First-principles data

r2SCAN run on Ba9Nb2N12 (No. 2) finished: E_hull = 61 meV atom⁻¹, atomisation energy per atom = 4.78 eV/atom, density = 5.46 g cm⁻³
HSE06 run on KAc2AlO5 (I4/mcm) finished: calculated energy gap = 5.4 eV
r²SCAN+SOC run on TiZrRa2O6 (No. 225) finished: spin-orbit-induced spin splitting in the valence band = 0.00 meV, valence-band spin-splitting coefficient α = 0.00 eV Å, conduction-band split-off energy = 0.024 eV, CB spin splitting = 0.00 meV, spin-splitting coefficient α for conduction electrons = 0.00 eV Å
r2SCAN run on CePd3In2 (Pnma) finished: hyperbolic bandwidth = 0.00 eV, mean ε2 over 800–2500 nm (interband only, no Drude term) = 36
r2SCAN run on Zn3Mg3As4 (No. 8) finished: electron effective mass mn* (density of states) = 0.20 m_0, conduction band effective density of states Nc at 300 K = 2.3e+18 cm^-3, gap to the next-higher conduction band = 0.53 eV, effective hole mass = 0.48 m_0, effective hole mass for density of states calculations = 0.84 m_0, Nv at 300 K = 1.9e+19 cm^-3
r2SCAN run on PtNi8Sc3 (No. 160) finished: ħω_p = 2.36 eV, rms electron group velocity at EF = 2.06 ×10⁵ m/s, ρλ = 21.1 ×10⁻¹⁶ Ω m², min. plasma freq. = 1.93 eV, maximum plasma energy ħω_p = 2.55 eV, ρλ product along the best axis = 18.2 ×10⁻¹⁶ Ω m²
HSE06 run on Sn3P2Se6 (No. 147) finished: calculated energy gap = 0.3 eV
r2SCAN run on BiNbTi2 (No. 123) finished: enthalpy of formation = -0.1 eV/atom
r2SCAN run on γ-Ag3SI finished: electric field gradient Vzz at Ag = -10.9 ×10²¹ V/m², EFG asymmetry (Ag) = 0.23, electric field gradient Vzz at S = 2.24 ×10²¹ V/m², EFG asymmetry (S) = 0.00, magnitude of the S quadrupole coupling constant = 3.75 MHz, highest nuclear quadrupole resonance frequency of sulfur = 1.88 MHz
r²SCAN+rVV10 shifted to the HSE06 gap run on C13H10Cl2N2O (No. 2) finished: n (λ = 589 nm, E at 28° to c) = 1.54, n (λ = 589 nm, E at 63° to c) = 2.03, refractive index at 589 nm for light polarized at 40° to a = 2.11
r²SCAN+rVV10 shifted to the HSE06 gap run on HgRb2O (No. 8) finished: calculated absorption threshold measured from the band-gap energy = 0.31 eV, direct absorption onset at α = 10 μm⁻¹ = 1.86 eV, ideal solar conversion efficiency of a 0.5 micron thick PV cell without phonon-assisted absorption = 21.5 %
r²SCAN+U run on K3CeBr6 (P21/c) finished: K 3p orbital occupancy per atom = 6.0, occupied K 3p band center relative to the valence band maximum = -13.19 eV, Ce 5d orbital occupancy per atom = 1.6, Ce 4f orbital occupancy per atom = 1.2, occupied Ce 4f band center relative to the valence band maximum = -0.18 eV, Br 4p orbital occupancy per atom = 5.6